crystal; space group; functional; color coordinate L*; a*; b*; chroma in the CIE L*a*b* colour space
CaBiMgO4; No. 74; DFT (r2SCAN); 41; -2; -6; 7
Pd9In2Bi; P4/mmm; DFT (r2SCAN); 84; 0.00; 2; 2
SrPt4Sn; No. 216; DFT (r2SCAN); 83; -5; 3; 5
Y3Zn2Al4; No. 12; DFT (r2SCAN); 71; 5; -5; 7
Pd3InSb8; R-3; r2SCAN+rVV10; 83; 0.00; -1; 1
LaAu9Bi2; No. 166; DFT (r2SCAN); 78; 3; -1; 3
TlCu6S4; No. 139; DFT (r2SCAN); 61; 0.00; 2; 2
Y3Pd2Pt; P21/m; DFT (r2SCAN); 75; 2; 3; 4
Sc2RhGa; No. 123; DFT (r2SCAN); 73; 3; 3; 4
HfPdZnAl; No. 216; DFT (r2SCAN); 73; 6; 8; 10
Ca3PtSi3; No. 12; DFT (r2SCAN); 69; 0.00; -4; 4
La4Pd3Cu; No. 25; DFT (r2SCAN); 75; 0.00; 9; 9
La2Pt4Si3Sb; No. 115; DFT (r2SCAN); 74; 2; 3; 3
NiRuZnSn; No. 216; DFT (r2SCAN); 73; 5; 2; 6
Mg3InBi; No. 63; r2SCAN+rVV10; 86; 2; 0.00; 2
Bi4Te3; No. 166; r2SCAN+rVV10; 87; -2; -4; 5